Simulation summary

[EAM (force field)] TiZr2Al in R-3m, +0.8% uniaxial strain along [11-20]: E_strain = 0.197 meV/atom, uniaxial tensile stress (negative in compression) = 0.391 GPa
[PET-OMAD-S (machine-learned potential)] Nb3Ir in Pm-3n, +1.2% biaxial strain in the (001) plane: E_strain = 5.734 meV/atom, mean in-plane stress (negative in compression) = 4.497 GPa
[LDA] aluminum nitride (AlN), +1.6% equibiaxial strain in (10-10): E_strain = 6.573 meV/atom, mean in-plane stress (negative in compression) = 6.518 GPa
[HSE] trigonal Al4TeSeS2 in P3m1, +0.5% equibiaxial strain in (0001) (remark: doubtful: it includes the strain energy of another functional's geometry): E_strain = -2.371 meV/atom
[GGA-PBE] tetragonal platinum monosulfide (PtS) in P42/mmc, under biaxial strain of +1.5% in the (001) plane, other dimensions fixed: E_strain = 6.272 meV/atom, mean in-plane stress (negative in compression) = 3.491 GPa
[CHGNet 0.3.0 (machine-learned potential)] alpha-diplatinum silicide, uniaxial [001] strain of +1.5%, laterally clamped (remark: doubtful): E_strain = 2.254 meV/atom, uniaxial tensile stress (negative in compression) = 2.892 GPa
[PET-OMat-S (machine-learned potential)] tetragonal Ni3CoSi8 in P4/mmm, shear strain of +1.12% between the [110] and [001] directions: E_strain = 0.365 meV/atom, τ = 0.674 GPa
[GGA-PBEsol] rhombohedral TiCdPAs in R3m, -2% equibiaxial strain in (0001): E_strain = 5.158 meV/atom, mean in-plane stress (negative in compression) = -1.579 GPa
[bond-order (force field)] zinc telluride (ZnTe), +1.5% uniaxial deformation along [110]: E_strain = 1.067 meV/atom, uniaxial tensile stress (negative in compression) = 0.816 GPa
[GGA-PBEsol] monoclinic Ge3Si3N8 in C2, +1.6% equibiaxial strain in (001): E_strain = 7.707 meV/atom, mean in-plane stress (negative in compression) = 7.310 GPa
[SevenNet-l3i5 (machine-learned potential)] hexagonal zinc sulphide (ZnS) in P63mc, +2% equibiaxial strain in (0001): E_strain = 6.783 meV/atom, mean in-plane stress (negative in compression) = 2.613 GPa
[PET-OMat-S (machine-learned potential)] tetragonal perovskite TaSrNO2, +1.5% equibiaxial strain in (100): E_strain = 7.227 meV/atom, mean in-plane stress (negative in compression) = 5.619 GPa
[rev-vdW-DF2] trigonal GeBi2Sb2Te7 in P-3m1, -1.5% uniaxial deformation along [11-20]: E_strain = 1.252 meV/atom, uniaxial tensile stress (negative in compression) = -0.813 GPa
[rev-vdW-DF2] monoclinic Ge8SSe7 in Pm, uniaxial [010] strain of +2.4%, laterally clamped: E_strain = 3.347 meV/atom, uniaxial tensile stress (negative in compression) = 1.956 GPa
[PET-OMAD-S (machine-learned potential)] trigonal Al2Ga3InN6 in P3m1, +2.25% equibiaxial strain in (0001): E_strain = 13.01 meV/atom, mean in-plane stress (negative in compression) = 7.604 GPa
[SevenNet-0 (machine-learned potential)] Ti2CoCu in P4/mmm, +2% biaxial strain in the (100) plane, other dimensions held: E_strain = 7.896 meV/atom, mean in-plane stress (negative in compression) = 4.407 GPa